Calculated properties

| crystal | space group | system | method | result |
|---|---|---|---|---|
| Mn2FeZnC | P4/mmm | - | PBEsol | cell volume per atom 11 A^3/atom |
| CoPS | P21/c | - | PBEsol | cell volume per atom 13 A^3/atom |
| Fe7Pd2 | P-3m1 | - | PBEsol+SOC | N(E) within ~0.2 eV of EF 0.959 states/eV per atom; highest spin magnetic moment among all atomic sites 2.775 Bohr magnetons; magnitude of the largest atomic orbital magnetic moment 0.055 Bohr magnetons |
| Ni2Fe2Co2Pd | Cm | R3m configuration, 0% heteroatomic pairs | EAM (force field) | cell volume per atom 12 A^3/atom |
| HfRh5 | Cmmm | - | PET-OMat-S (machine-learned potential) | ΔHf -0.5 eV per atom |
| ErZrCo2 | Fm-3m | -1.5% biaxial strain in the (110) plane | MACE-MPA-0 (machine-learned potential) | cell volume per atom 17 A^3/atom |
| WFeIr6 | P4/mmm | - | HSE06 | N(E) within ~0.4 eV of EF 0.415 states/eV per atom; highest spin magnetic moment among all atomic sites 3.759 Bohr magnetons |
| Co4PtNi | P-6m2 | - | r2SCAN | net magnetic moment μ 1.4 Bohr magnetons per atom |
| BaMg2LaFe | P4/mmm | under biaxial strain of +2% in the (001) plane, other dimensions fixed | HSE06 | computed band-gap energy 0.0 eV |
| RuCoAg2Al6 | P3m1 | -1.2% biaxial strain in the (10-10) plane | HSEsol+SOC | cell volume per atom 15 A^3/atom |
| ordered NbSe0.5S0.5 | Cm | (001) plane strained biaxially by -1% | PET-MAD-S 1.6 (machine-learned potential) | ΔE vs. the undeformed cell 2.777 meV per atom; average in-plane normal stress (+ tensile, − compressive) -2.587 GPa |
| Zr2IrAu | Pmc2_1 | - | HSE06 | ΔHf -0.8 eV per atom |
| IrCuAl2 | Cmme | - | PBEsol | N(E) within ~0.2 eV of EF 0.083 states/eV per atom |
| TiSn2Pt2Se10 | P3m1 | +2.4% uniaxial deformation along [1-100] | r²SCAN+rVV10 | cell volume per atom 24 A^3/atom |
| Pb4SSeTe2 | Pmm2 | - | GFN1-xTB (tight binding) | ΔE relative to the Pmmm configuration -68.12 meV per atom |
| ScTe2 | Immm | - | MS-B86bl | N(E) within ~0.2 eV of EF 0.309 states/eV per atom |